Computed values

Formula; Space group; System; Theory; Remark; Magnetic moment [μB per atom]; measured
MnFe6Co; P4/mmm; P4/mmm order with 0% unlike pairs; r²SCAN+rVV10; -; 2.6; -
CoRuCuAl; I-4m2; on the lattice of CoNiCuAl; DFT-LDA; -; 0.2; -
ScCr3ZnO8; P6_3mc; -; r2SCAN meta-GGA; -; 0.5; -
Mg2Co3Ga9; Cmcm; -; DFT (PBE); -; 0.0; -
Ba2RuSnO6; P4/mmm; under uniaxial strain of +2% in the [100] direction, other dimensions fixed; DFT (PBE); -; 0.2; -
FeNi3Ge2O8; P2_1/c; -; PBE+U; -; 0.0; -
Mn2Fe2Ni; Fmm2; -; DFT-LDA; -; 1.3; -
spinel CoRh2O4; -; (001) biaxial strain, ε = +2%; r2SCAN meta-GGA; -; 0.0; -
FeCo2Ni; P4/mmm; -; DFT (PBEsol); -; 1.5; -
V3ReS4Se4; P-6m2; -; r²SCAN+rVV10; -; 0.3; -
Sr2RuSnO6; C2/m; -; DFT (PBEsol); -; 0.2; -
BiCrO3; R32; -; r2SCAN meta-GGA; -; 0.6; BiCrO3 (C2/c): saturation moment per atom 0.01 μB (in a saturating field, approximate weak net moment of antiferromagnet, below 120 K)
TiNiAl2; I4/mmm; +3% uniaxial strain parallel to [001]; DFT (PBEsol); -; 0.0; -
HfZr2MoO8; P-4m2; -; DFT (PBE); -; 0.2; -
GdP; Fm-3m; -; DFT (PBE); -; 3.5; -
Sc2Fe17C3; R-3m; -; revPBE; -; 1.4; -
CoAl; R-3m; -; DFT (PBE); -; 0.7; -
beta-H2CoO2; -; (0001)-plane biaxial strain: -1.5%, cell clamped out of plane; r2SCAN meta-GGA; -; 0.6; -
BaMn3V4O12; P1; -; PBE+U; -; 0.9; -
La2Os2Co; Cmce; -; DFT (PBE); -; 0.0; -
FeIrMn2; Fm-3m; +1% uniaxial strain parallel to [001]; DFT (PBEsol); -; 1.8; -
CsKRuF6; F-43m; -; PW91; -; 0.2; -
VSnAs2Cl2; P2/m; at 1 GPa; rVV10; -; 0.1; -
HfWV2O8; Cmmm; spins alternating (001) planes; DFT-LDA; -; 0.0; -
Eu2MgO3; Immm; (010)-plane biaxial strain: -2.4%, cell clamped out of plane; DFT (PBEsol); -; 2.3; -
Sr2Pd2NiBi4; I4/mmm; -; DFT (PBE); -; 0.0; -
NaGdSSe; R3m; (0001) biaxial strain, ε = -1.5%; DFT (PBEsol); -; 1.8; -
Ba2HfMnO6; P4/mmm; -; DFT (PBE); not the ground state; 0.3; -
rutile NiF2; -; -; HSE03; -; 0.0; -
VSnS4; Cmmm; -; DFT (PBE); -; 0.2; -
SrRuO3; Imma; -; revPBE; -; 0.4; SrRuO3 (Pnma): saturation moment per atom 0.32 μB
LaFeIn4; Pmma; -; DFT (PBE); -; 0.0; -